First-principles data

Task: estimate the r²SCAN result for MgCo7Pd24 (Pm-3m).
Answer: V/N 14.3 Å³/atom